Computed values

Q: What does DFT (LDA) give for (Ca, Ge)-codoped w-AlN with Ca on 8.33% and Ge on 8.33% of cation sites (stress-free, one quasi-random Al40Ca4Ge4N48 cell) (remark: not checked against measurements)?
A: The a-axis lattice parameter is 3.140 Å and the c-axis lattice parameter is 5.026 Å.

Q: What does DD-PBE0 on HSE06 geometries give for N on O's site next to Si on In's site in bixbyite In2O3 (Ia-3) (charge +3, spin 1/2, on the In site with 6 O at a mean 2.19 Å, about C1 symmetry, nucleus: In with 5 O at 2.09 to 2.31 Å, 3.56 Å from the atom with the most spin) (remark: the sign means little, as η is near 1)?
A: The quadrupolar coupling constant C_Q of ¹¹⁵In is 216 MHz.

Task: estimate the G₀W₀@r2SCAN + r2SCAN+rVV10 relaxation energies result for a Sb dopant on a W site (Sb(W)) in tungstenite (tungsten(IV) sulfide) (P6₃/mmc) (remark: a charge may not be stable; not converged with the cell's size; not checked against measurements).
Answer: ε(2-/-) − E_v 1.46 eV

Task: estimate the HSE06-D3(BJ)//r2SCAN+rVV10 result for the reaction O-AlMe2* + N2H4 → O-AlMe(NHNH2)* + CH4 (co-reactant's ligand exchange; following O-H* + AlMe3 → O-AlMe2* + CH4; the grafted Al is bonded to one O and one OH of the surface) on α-cristobalite SiO2(101) with 4.9 single silanols per nm² (1.63 nm² cell) (remark: r2SCAN+rVV10 missed its lab check on barriers).
Answer: transition-state energy relative to the adsorbed state 0.96 eV, apparent activation energy (TS relative to the separated reactants) -0.19 eV and E_b,rev referenced to the adsorbed products 0.49 eV

Q: What does DFT-r2SCAN give for a Zr dopant on a Cu site (Zr(Cu)) in tetragonal CuAl₂ (copper dialuminide) (I4/mcm)?
A: The local magnetic moment on Zr is 0.0 Bohr magnetons, the defect relaxation volume is 20.4 Å3, the nearest Zr–Cu separation is 2.61 Å and the nearest Zr–Al separation is 2.64 Å.

Q: What does r2SCAN+rVV10 give for polar orthorhombic (Pca21) HfO2 with Al on 6.25% of the cation sites and compensating vacancies on 1.56% of the O sites ((001) film at +1% biaxial strain, one quasi-random Hf30Al2O63 cell, single domain, axis 1 the long one and 3 along the polarization as counted from fluorite) (remark: not checked against measurements)?
A: The elastic constant C11 is 300 GPa, the elastic constant C22 is 387 GPa, the elastic constant C33 is 394 GPa, the elastic constant C23 is 128 GPa, the elastic constant C13 is 91 GPa and the elastic constant C12 is 105 GPa.

Q: What does RPBE//r2SCAN+rVV10 give for the etch step *RhF2 + *F → RhF3(g) (the Rh is an adatom, and takes F from the terrace) on Rh(111) at a terrace loading of 9.1 F/nm² (0.99 nm² cell) (remark: not checked against measurements; its electronic state is in doubt; r2SCAN+rVV10's magnetism here may be an artefact; the open-shell product is less sure)?
A: The E_rxn to the isolated products is 0.45 eV, the desorption energy (E_des) of the gas-phase product is 0.49 eV and the desorption energy of the gaseous product from its lowest adsorbed form found is 1.05 eV.

Q: What does rev-vdW-DF2 give for a bilayer of H-MoSTe (Te-Mo-S from the bottom) on WSe2 in AbA BaB stacking (sites lettered from the bottom, anions in capitals, strained to a common lattice) (remark: not checked against measurements)?
A: The E_VBM − E_vac (top side) is -6.160 eV and the vacuum-aligned CBM (top-side vacuum reference) is -5.245 eV.

Q: What does PBEsol ΔSCF on HSE06 geometries give for an O atom (bonded to 3 Al at 1.78 to 1.91 Å; 5.5 Å into the amorphous Al2O3 from the interface) in a stack of amorphous HfO2 on amorphous Al2O3 (remark: atoms' shifts narrowly missed their lab check; one small model of the interface; the band offset between the layers probably has the wrong sign)?
A: The ΔBE(O 1s) vs. the amorphous HfO₂ interior mean is 0.85 eV, the O 1s binding energy shift without final-state screening, measured from the average line inside the amorphous HfO₂ is -0.13 eV and the final-state term of ΔE_B(O 1s) relative to the mean line inside the a-HfO₂ is 0.98 eV.

Task: estimate the transition-state theory on RPBE with r2SCAN+rVV10's prefactor result for a single Au adatom on clean NiSi(010) (Pnma setting with b as the shortest axis) (remark: the same calculation in r2SCAN+rVV10 missed its lab check on barriers; the thin slab distorts; the surface is metastable, as it has a lower form).
Answer: rate constant k_hop(25 °C) per path, easiest direction 2.4e+10 s⁻¹ and rate constant k_hop(100 °C) per path, easiest direction 5.5e+10 s⁻¹

Q: What does ωB97M-V//ωB97X-D3(BJ) give for gaseous WCl2(NH2)⁻ (triplet, anion of: amidodichlorotungsten) (remark: a ground state's spin is unsure)?
A: The electronic energy difference E(quintet) − E(triplet) is 0.04 eV.

Q: What does DFT-r2SCAN give for an O atom (bonded to 1 In, 1 Ga and 1 Zn; 2.43 Å from the defect) at interstitial H (charge -1; as H on metal; nearest metals Ga at 1.6 Å, Zn at 1.8 Å, Ga at 2.9 Å, In at 3.0 Å and Ga at 3.2 Å) in amorphous InGaZnO4 (remark: not checked against measurements; a learned potential made the glass; usually not the lowest form at this charge; without the cell's charged background, about 0.2 eV higher per unit of positive charge; with the core hole its sign may differ)?
A: The O 1s BE shift (initial state only) vs. mean O BE of the defect-free film is -0.42 eV and the initial-state contribution to the O 1s binding energy shift, referenced to the same atom with no defect present is -0.29 eV.